DFT results

When In3Ga5O12 (Ia-3d) is calculated with r²SCAN, the per-atom electron population of the occupied Ga(4p) states is 0.8, the occupied Ga 4p band centre relative to the VBM is -3.10 eV, the per-atom electron population of the occupied O(2p) states is 4.9 and the occupied O 2p band centre relative to the VBM is -1.99 eV.
When Ir<sub>5</sub>Ti<sub>4</sub>Ca (P4/mmm) is calculated with r²SCAN, the density of states at the Fermi level is 0.67 per eV per atom.
When SnYCa<sub>2</sub>O (P4/mmm) is calculated with r²SCAN, the ρλ along the worst axis is 21.5 ×10⁻¹⁶ Ω m².
When CuSmBaS<sub>3</sub> (Cmcm) is calculated with HSE06 (remark: 4f levels left out), the theoretical min. direct gap is 2.29 eV.
We ran r²SCAN on Y3Rh5Ga2 (P4/mbm) and found that its ε<sub>2</sub>^inter(3 eV) is 9.1 and its ε<sub>2</sub>^inter(5 eV) is 9.6.
When SmLa<sub>2</sub>Rb<sub>3</sub>S<sub>6</sub> (C2/m) is calculated with r²SCAN+rVV10, the mean atomic volume is 29.6 Å3/atom.
When PuKSe<sub>2</sub> (R-3m) is calculated with r²SCAN+rVV10, the electron density-of-states effective mass is 15 m_e, the conduction-band effective DOS at 300 K is 1.5e+21 cm^-3, the energy offset of the next same-spin conduction band is 0.04 eV, the exchange splitting between the conduction band minima of the two spin channels is 1.15 eV, the hole mass is 0.51 m_e and the density of states effective mass of holes is 0.46 m_e.
When cerium(III) vanadium(III) oxide (P2<sub>1</sub>/c) is calculated with r²SCAN+U, the effective density of states in the valence band at 300 K is 8e+20 cm^-3, the splitting between the top valence band and the next same-spin band is 0.00 eV and the separation of the valence-band edges of the two spin channels is 0.60 eV.
When GaNi<sub>15</sub>Sb<sub>4</sub> (P4/mmm) is calculated with r²SCAN, the heat of formation is -0.13 eV atom⁻¹.
When recoil-free γ-ray resonance absorption by tin-119 in Sn<sub>2</sub>Pd<sub>4</sub>SrBa (P-6m2) is calculated with r²SCAN, the Sn isomer shift relative to CaSnO<sub>3</sub> or SnO<sub>2</sub> is 1.64 mm/s, the Mössbauer quadrupole splitting of tin is -1.31 mm/s, the main component V<sub>zz</sub> of the EFG tensor at Sn is 15.9 ×10²¹ V/m² and the EFG asymmetry parameter η at the Sn site is 0.00.
We ran r²SCAN on SnCo<sub>2</sub>Sc<sub>8</sub> (C2/m) and found that its main component V<sub>zz</sub> of the EFG tensor at Co is 5.08 ×10²¹ V/m², its EFG asymmetry parameter η at the Co site is 0.51, its modulus of the cobalt nuclear quadrupole coupling e²Qq/h is 51.6 MHz, its max. NQR freq. (Co) is 10.8 MHz, its main component V<sub>zz</sub> of the EFG tensor at Sn is 6.31 ×10²¹ V/m² and its EFG asymmetry parameter η at the Sn site is 0.31.
We ran r²SCAN with spin–orbit coupling on CdTlBrCl<sub>2</sub> (Cmcm) and found that its valence-band spin splitting is 0.00 meV, its linear-in-k valence-band spin-splitting parameter is 0.00 eV Å, its conduction band spin-splitting energy is 0.00 meV and its conduction-band spin-splitting coefficient α is 0.00 eV Å.
When MgSb2O2(PO4)2 (P1) is calculated with r²SCAN, the elastic constant C<sub>44</sub> is 38.2 GPa, the elastic constant C<sub>55</sub> is 21.0 GPa, the elastic constant C<sub>66</sub> is 30.3 GPa, the elastic constant C<sub>14</sub> is 16.7 GPa, the elastic constant C<sub>15</sub> is 1.1 GPa and the elastic constant C<sub>16</sub> is 4.9 GPa.
We ran HSE06 on Y<sub>15</sub>CaO<sub>24</sub> (C2) and found that its theoretical band gap in one spin channel is 5.73 eV.
We ran r²SCAN on NbVC2 (R-3m) and found that its λ<sub>dip</sub> (reflectance) is 620 nm and its dip reflectance is 44 %.
We ran r²SCAN+U on Mn<sub>3</sub>O<sub>2</sub>F<sub>4</sub> (P4<sub>2</sub>/mnm) and found that its electron density-of-states effective mass is 12 m_e, its conduction-band effective DOS at 300 K is 1.1e+21 cm^-3, its energy offset of the next same-spin conduction band is 0.00 eV, its hole mass is 5.0 m_e, its density of states effective mass of holes is 6.1 m_e and its effective density of states in the valence band at 300 K is 3.7e+20 cm^-3.